{"formula": "LiVCl3", "sg": "P6322", "xc": "r2SCAN+U+rVV10", "enthalpy of formation [eV/atom]": -1.77}
{"formula": "KPF6", "sg": "R-3", "xc": "HSE06", "enthalpy of formation [eV/atom]": -2.94, "expt.": "KPF6 (phase not stated): formation enthalpy = -2350.6 kJ/mol"}
{"formula": "RbLuHfO4", "sg": "Pmc21", "xc": "HSEsol", "enthalpy of formation [eV/atom]": -3.24}
{"formula": "CoMnGaO4", "sg": "Imma", "xc": "r2SCAN+U+rVV10", "enthalpy of formation [eV/atom]": -1.87}
{"formula": "ordered Sr0.5Ca0.5O2", "sg": "I41/a", "xc": "HSE06", "enthalpy of formation [eV/atom]": -1.93}
{"formula": "RaCd2As2", "sg": "P63/mmc", "xc": "HSE06", "enthalpy of formation [eV/atom]": -0.68}
{"formula": "ZrTiSe2", "sg": "P21/m", "xc": "r2SCAN", "enthalpy of formation [eV/atom]": -1.36}
{"formula": "Lu2O2(CN2)", "sg": "P-3m1", "xc": "PBE", "enthalpy of formation [eV/atom]": -2.10}
{"formula": "PaAsTe", "sg": "P4/nmm", "xc": "r2SCAN+rVV10", "enthalpy of formation [eV/atom]": -1.02}
{"formula": "MnP2O6", "sg": "C2", "xc": "PBE", "enthalpy of formation [eV/atom]": -2.00}
{"formula": "MgOsGe2", "sg": "Cmcm", "xc": "r2SCAN", "enthalpy of formation [eV/atom]": -0.15}
{"formula": "CoSiSe", "sg": "P21/c", "xc": "r2SCAN", "enthalpy of formation [eV/atom]": -0.30}
{"formula": "Cs2AgPbF6", "sg": "Fm-3m", "xc": "r2SCAN", "enthalpy of formation [eV/atom]": -2.40}
{"formula": "NaW2O6", "sg": "Fm-3m", "xc": "r2SCAN", "enthalpy of formation [eV/atom]": -2.33}
{"formula": "HfReBN", "sg": "Cmcm", "xc": "PBE", "enthalpy of formation [eV/atom]": -0.88}
{"formula": "Li3Cu2FeO6", "sg": "C2/m", "xc": "r2SCAN+U", "enthalpy of formation [eV/atom]": -1.52}